{"compound": "P-6m2 zirconium monotelluride (10-10)/Pm-3m scandium fluoride (110)", "method": "r²SCAN+rVV10", "shortest nearest-neighbor distance across the interface [Å]": 2.25, "interface dipole [eV]": -0.78}